As measured, GeN2Zn (Pna21) has a band gap of 3.4 eV (vapor-liquid-solid grown, photoluminescence). According to N12, chalcopyrite GeN2Zn (+1% biaxial strain in the (001) plane, other dimensions held) has a calculated min. direct gap of 1.876 eV.